DFT results

OH/H-terminated Si(100)-(2×1) (one of each per dimer, all OH on the same side of the row) after replacement of 2.5 OH per nm² by F, recoil ejection of F from the surface, kick along the outward normal to the F atom, which has 1 F-Si bond to the surface and lies 0.60 Å below the highest atom, 1.18 nm² cell at 0 K by PBEsol on r²SCAN geometries (remark: the same calculation in r2SCAN missed its lab check on differences between elements' cohesive energies) → neutral F removal energy at frozen geometry 6.15 eV
unimolecular gas-phase decomposition of SnH$_{2}$(CO) to SnH$_{2}$ + CO by CCSD(T)//ωB97X-D3(BJ) (remark: not checked against measurements) → 0 K bond dissociation energy 0.38 eV
wurtzite GaN [P63mc], interstitial W, charge +3, spin 1/2, about Cs symmetry, nucleus: W with 5 N at 1.97 to 2.49 Å and 1 Ga at 2.40 Å, part of the defect and with the most spin by DD-PBE0 on HSE06 geometries → spin density integrated over the atom's Voronoi cell 0.826 electrons
m-ZrO$_{2}$ (space group P21/c) with substitutional Gd at 12.5% and Ti at 6.25% of cation sites plus charge-compensating vacancies at 3.12% of O sites, stress-free, one quasi-random Zr26Gd4Ti2O62 cell by r²SCAN+rVV10 → ⟨ε^S⟩, static relative permittivity 21.3, minimum principal static dielectric constant (clamped, constant strain) 16.8, intermediate principal component of the static permittivity tensor (clamped) 21.5, greatest principal value of the static relative permittivity tensor at zero strain change 25.5
3C-SiC [F-43m], Sn on Si's site, neutral, 1e20 defects/cm³ by HSE06 (partly with r²SCAN force constants) + T-matrix and Boltzmann transport (remark: the same calculation in r2SCAN missed its lab check; from a small supercell, whose images affect the defect strongly) → average phonon-defect scattering rate at 2 THz due to force-constant changes only 0.013 ns⁻¹, average phonon-defect scattering rate at 3 THz due to force-constant changes only 0.086 ns⁻¹, average phonon-defect scattering rate at 4 THz due to force-constant changes only 0.42 ns⁻¹, average phonon-defect scattering rate at 6 THz due to force-constant changes only 5.6 ns⁻¹, average phonon-defect scattering rate at 8 THz due to force-constant changes only 46 ns⁻¹, average phonon-defect scattering rate at 12 THz due to force-constant changes only 21 ns⁻¹
InGaZnO$_{4}$ [#10], pair made of a nitrogen substitutional on oxygen and an oxygen vacancy, with its cations ordered, in its lowest form at each charge by HSE06 (remark: the pair may not be bound; the supercell may bias an open shell's anisotropy; not checked against measurements) → ΔE$_{form}$ at ε$_{vol}$ = +1.5% (hydrostatic), q = +2, E$_{F}$ at VBM -173 meV, formation enthalpy change of the defect in charge state +2 with -2% equibiaxial strain in the (001) plane, Fermi energy at the valence-band edge -166 meV, formation enthalpy change of the defect in charge state +2 with +2% equibiaxial strain in the (001) plane, Fermi energy at the valence-band edge 107 meV, ΔE^f (q = +2, E$_{F}$ = E$_{v}$, σ ∥ [100], ε = -1%) -12 meV, ΔE^f (q = +2, E$_{F}$ = E$_{v}$, σ ∥ [100], ε = +1%) 10 meV
bare Mo(110) surface, C atom (in C6H5CoO; bonded to H, 2 C and Co; one of 5 alike) of the adsorbed product of the step CoCp(CO)2 → Co(C5H5)(CO)* + CO*, coverage 0.89 per nm² by RPBE ΔSCF on r²SCAN+rVV10 geometries (remark: not checked against measurements; the product may have lower forms) → core-level C 1s binding-energy shift (relative to C bonded to H, 2 C and Co in gaseous CoCp(CO)2, after adding the adsorbate-free surface's work function) -1.57 eV
otherwise clean AlN(11-20), reaction OH* → O* + H* (decomposition of an adsorbed fragment; the group's H moves to a surface N atom that is three or more bonds from its site, and its O atom bonds to a surface Al atom that is two bonds from its site) at two bonded surface atoms (Al-OH and N-H), 1.07 nm² cell by r²SCAN+rVV10 (remark: not checked against measurements) → reaction energy 1.23 eV